DFT results

At the PBEsol level, CrFe3 [#221] (remark: doubtful) shows an E_form of 0.0 eV per atom.

At the HSE06 level, Rb2LaYTe4 [P2/m] shows a theoretical VBM–CBM gap of 2.1 eV.

At the PBEsol level, V3WFe2 [#123] shows a theoretical VBM–CBM gap of 0.0 eV.

At the LDA level, NaLiZnO2 [#156] (uniaxially strained by -2.4% along [0001]) shows an atomic volume of 10 Å³/atom.

According to LDA, Ba2AgIn4Al3 [P-4m2] has a theoretical VBM–CBM gap of 0.0 eV.

At the HSEsol level, C2H6Cl2SO [#4] shows a theoretical Eg (direct) of 3.817 eV.

According to PBEsol, Co3Pd2Si5 [#12] has a DOS within ~0.2 eV of EF of 0.422 states/eV per atom.

At the HSE06 level, SrInGaO4 [#74] shows a theoretical VBM–CBM gap of 3.4 eV.

According to rVV10, C18Br6 [#43] (at 1.5 gigapascals) (remark: without LO-TO splitting) has a top zone-centre optical mode of 2155 cm-1.

At the optB88-vdW level, C28H24N2O4S4 [#2] (at 2 gigapascals) shows an average electron effective mass of 1.72 mₑ.

At the WC level, D019 MoIr3 shows a DOS within ~0.2 eV of EF of 0.599 states/eV per atom.

According to PET-OMat-S (machine-learned potential), V3Mn4Si [R-3m] (-2% uniaxial strain along [1-100]) has a total energy per atom referenced to zero strain of 4.565 meV/atom and a uniaxial stress (+ tensile, − compressive) of -6.354 GPa.